Computed values

r2SCAN run on VB3 (space group R-3m), (11-20) surface, 5.8 Å film finished: mean distance to the closest neighbouring atom = 1.811 angstrom, separation of the film's two opposite outermost atomic planes = 4.515 angstrom, shortest interatomic distance = 1.648 angstrom